- cubic NpCo2 (Fd-3m), (001) plane strained biaxially by +2.25%, remaining dimensions unchanged: MACE-MPA-0 (machine-learned potential) energy relative to the unstrained cell 14.09 meV/atom, mean in-plane stress, positive in tension 6.752 GPa
- tetragonal Pb4SnSe3Te2 (I4mm), +2% (001) biaxial strain: PET-OMAD-S (machine-learned potential) energy relative to the unstrained cell 8.583 meV/atom, mean in-plane stress, positive in tension 2.164 GPa
- monoclinic Pd3Si4 (C2/m), (100) plane strained biaxially by +3%, remaining dimensions unchanged: SevenNet-0 (machine-learned potential) energy relative to the unstrained cell 24.80 meV/atom, mean in-plane stress, positive in tension 7.492 GPa
- Zn8SeTe7 (Pmm2), +3.6% shear strain between [100] and [001]: Stillinger-Weber (force field) energy relative to the unstrained cell 2.956 meV/atom, shear stress 0.963 GPa